| compound | space group | system | functional | remark | result |
|---|---|---|---|---|---|
| elemental silicon | - | interstitial vanadium atom, most stable configuration of each charge state | r2SCAN | the spin is unsure | relaxation volume (charge 0) 4.0 Å³; slope of the formation energy with tensile biaxial strain in the (001) plane (charge 0) -30 meV/%; slope of the formation energy with tensile strain under uniaxial stress along [110] (charge 0) -14 meV/% |
| Ir | Fm-3m | I on Ir's site | r2SCAN | - | relaxation volume (216-site supercell) 8.2 Å³; distance from the defect atom to the nearest Ir atom 2.78 Å; Bader charge of the I defect atom 0.55 e |
| 4H-SiC | P63mc | B on Si's site next to F on C's site, in its lowest form at each charge | HSE06 | not checked against measurements | relaxation volume (charge 0) -1.4 Å³; slope of the formation energy with tensile biaxial strain in the (001) plane (charge 0) 129 meV/%; slope of the formation energy with tensile strain under uniaxial stress along [100] (charge 0, minimum over orientations) -29 meV/%; slope of the formation energy with tensile strain under uniaxial stress along [100] (charge 0, maximum over orientations) 211 meV/% |
| baddeleyite (zirconium oxide) | - | Ir_Zr, most stable configuration of each charge state | r2SCAN | not checked against measurements | relaxation volume (charge 0) -1.1 Å³ |
| cubic trimolybdenum silicide | Pm-3n, No. 223 | O diffusing interstitially, highest-energy TS for 3D migration, O coordination: 4 Mo + 1 Si | r2SCAN | rough, from a coarse k-mesh | relaxation volume 11.0 Å³ |
| niobium metal | - | V_Nb, in the lowest-energy configuration along its migration path | PBEsol | this method missed its lab check | relaxation volume -7.7 Å³ |
| alpha-aluminium oxide | - | Cu_Al, most stable configuration of each charge state | r2SCAN | not checked against measurements | relaxation volume (charge -2, Fermi level at the valence band top) 9.2 Å³; relaxation volume (charge -2, Fermi level at the conduction band bottom) -6.7 Å³; slope of the formation energy with tensile biaxial strain in the (001) plane (charge -2, Fermi level at the valence band top) -427 meV/%; slope of the formation energy with tensile strain under uniaxial stress along [100] (charge -2, Fermi level at the valence band top) -150 meV/% |
| gallium(III) arsenide | - | Ti_Ga, most stable configuration of each charge state | r2SCAN | - | relaxation volume (charge -1, Fermi level at the valence band top) 7.1 Å³; relaxation volume (charge -1, Fermi level at the conduction band bottom) -10.6 Å³; slope of the formation energy with tensile biaxial strain in the (001) plane (charge -1, Fermi level at the valence band top) -37 meV/%; slope of the formation energy with tensile strain under uniaxial stress along [110] (charge -1, Fermi level at the valence band top) -18 meV/% |